DFT results

When the gas-phase dissociative ionization e⁻ + SF6 → SF5⁺ + F + 2 e⁻ is calculated with PBE0-D3(BJ)//ωB97X-D3(BJ) (remark: not checked against measurements), the thermochemical threshold energy at 0 K is 13.90 eV.
We ran CCSD(T)//ωB97X-D3(BJ) on ion-pair production in the gas phase (e + SiH3F → SiH3⁺ + F⁻ + e) (remark: not checked against measurements) and found that its thermochemical threshold energy at 0 K is 11.20 eV.
We ran ωB97M-V//ωB97X-D3(BJ) on the reaction La(SH)2(g) + e⁻ → La(SH)(g) + SH⁻(g) (remark: not checked against measurements; spin-contaminated) and found that its thermochemical threshold energy at 0 K is 1.45 eV.
We ran CCSD(T)//ωB97X-D3(BJ) on the gas-phase dissociative ionization e⁻ + GeMe → Ge + CH3⁺ + 2 e⁻ (remark: not checked against measurements; an atom's spin-orbit lowering may be too small) and found that its thermochemical threshold energy at 0 K is 12.37 eV.
When the dissociative attachment process e + CBrI2 → I + CBrI⁻ in the gas phase is calculated with PBE0-D3(BJ)//ωB97X-D3(BJ) (remark: not checked against measurements), the thermochemical threshold energy at 0 K is -0.15 eV.
When the gas-phase dissociative electron attachment e⁻ + GeH2(NH2) → GeH(NH2) + H⁻ is calculated with B2GP-PLYP-D3(BJ)//ωB97X-D3(BJ) (remark: not checked against measurements), the thermochemical threshold energy at 0 K is 1.14 eV.
When the gas-phase dissociative electron attachment e⁻ + SeHMe → SeMe + H⁻ is calculated with B2GP-PLYP-D3(BJ)//ωB97X-D3(BJ) (remark: not checked against measurements), the thermochemical threshold energy at 0 K is 2.56 eV.
When the dissociative attachment process e + ReOBr → Br + ReO⁻ in the gas phase is calculated with B2GP-PLYP-D3(BJ)//ωB97X-D3(BJ) (remark: not checked against measurements), the thermochemical threshold energy at 0 K is 2.75 eV.
We ran r²SCAN-D4//ωB97X-D3(BJ) on ion-pair production in the gas phase (e + CoOF2 → CoOF⁺ + F⁻ + e) (remark: not checked against measurements; a ground state's spin is unsure) and found that its thermochemical threshold energy at 0 K is 11.29 eV.
When the gas-phase dissociative ionization e⁻ + AsH2(NCO) → AsH2⁺ + NCO + 2 e⁻ is calculated with B2GP-PLYP-D3(BJ)//ωB97X-D3(BJ) (remark: not checked against measurements), the thermochemical threshold energy at 0 K is 12.62 eV.
When ion-pair production in the gas phase (e + GeH2FCl → GeHFCl⁺ + H⁻ + e) is calculated with r²SCAN-D4//ωB97X-D3(BJ) (remark: not checked against measurements), the thermochemical threshold energy at 0 K is 11.27 eV.
When the gas-phase dissociative electron attachment e⁻ + PO(OMe)2 → P(OMe)2⁻ + O is calculated with ωB97M-V//ωB97X-D3(BJ) (remark: not checked against measurements), the thermochemical threshold energy at 0 K is 4.74 eV.
We ran PBE0-D3(BJ)//ωB97X-D3(BJ) on the dissociative attachment process e + RuO4 → O + RuO3⁻ in the gas phase (remark: not checked against measurements) and found that its thermochemical threshold energy at 0 K is 0.63 eV.
We ran ωB97M-V//ωB97X-D3(BJ) on the gas-phase dissociative ionization e⁻ + W(vinyl)F5 → W(vinyl)F4⁺ + F + 2 e⁻ (remark: not checked against measurements) and found that its thermochemical threshold energy at 0 K is 12.44 eV.
When ion-pair production in the gas phase (e + AlFI → AlI⁺ + F⁻ + e) is calculated with PBE0-D3(BJ)//ωB97X-D3(BJ) (remark: not checked against measurements), the thermochemical threshold energy at 0 K is 10.08 eV.
We ran ωB97M-V//ωB97X-D3(BJ) on the reaction MoCl2(NH2)(g) + e⁻ → MoCl2⁺(g) + NH2(g) + 2e⁻ (remark: not checked against measurements) and found that its thermochemical threshold energy at 0 K is 12.32 eV.
We ran B2GP-PLYP-D3(BJ)//ωB97X-D3(BJ) on the gas-phase dissociative ionization e⁻ + GeCl3(NH2) → GeCl2(NH2) + Cl⁺ + 2 e⁻ (remark: not checked against measurements) and found that its thermochemical threshold energy at 0 K is 16.72 eV.
When the reaction Si(NH2)4(g) + e⁻ → Si(NH2)3⁺(g) + NH2(g) + 2e⁻ is calculated with CCSD(T)//ωB97X-D3(BJ) (remark: not checked against measurements), the thermochemical threshold energy at 0 K is 10.23 eV.
When the gas-phase ion-pair formation e⁻ + GeH2MeCl → GeH2Cl⁻ + CH3⁺ + e⁻ is calculated with CCSD(T)//ωB97X-D3(BJ) (remark: not checked against measurements), the thermochemical threshold energy at 0 K is 10.91 eV.
When the gas-phase dissociative electron attachment e⁻ + Ni(CO)(CNMe) → Ni(CO) + CNMe⁻ (as loosely held pieces) (CNMe: methyl isocyanide) is calculated with PBE0-D3(BJ)//ωB97X-D3(BJ) (remark: not checked against measurements), the thermochemical threshold energy at 0 K is 2.44 eV.
We ran B2GP-PLYP-D3(BJ)//ωB97X-D3(BJ) on dissociative ionization of gas-phase AlOCl by electron impact to give AlCl⁺ + O + 2e⁻ (remark: not checked against measurements) and found that its thermochemical threshold energy at 0 K is 13.51 eV.
We ran ωB97M-V//ωB97X-D3(BJ) on the gas-phase electron-impact dissociative ionization YFCl2 + e⁻ → Cl⁺ + YFCl + 2e⁻ (remark: not checked against measurements) and found that its thermochemical threshold energy at 0 K is 18.33 eV.
We ran CCSD(T)//ωB97X-D3(BJ) on the gas-phase ion-pair process e⁻ + Mo(CO)(PF3) → Mo(CO)⁺ + PF3⁻ + e⁻ (remark: not checked against measurements; some of this molecule's thresholds have a large triples correction; a ground state's spin is unsure) and found that its thermochemical threshold energy at 0 K is 8.32 eV.
When the gas-phase ion-pair formation e⁻ + CF2=CH → C2HF⁺ + F⁻ + e⁻ (parent molecule: 2,2-difluorovinyl radical) is calculated with PBE0-D3(BJ)//ωB97X-D3(BJ) (remark: not checked against measurements), the thermochemical threshold energy at 0 K is 10.62 eV.